Computed values

Calculations on CrCo2Ni2 in C2/m, no. 12 with r2SCAN+rVV10 yield a D(E) averaged from about 0.4 eV below to about 0.4 eV above E_F of 1.236 states/eV per atom, a spin polarization around the Fermi energy of -18.18 % and a maximum atom-resolved spin moment of 2.067 μ_B.